Simulation summary

formula & symmetry & functional & density [g/cm³] & energy above competing phases [meV/atom] & cohesive energy [eV/atom] & states at Fermi level [per eV per atom] \\
\hline
rhombohedral Mg$_{5}$Pd$_{5}$Sb & R3m, No. 160 & r2SCAN+rVV10 & 7.06 & 55 & 3.73 & 0.30 \\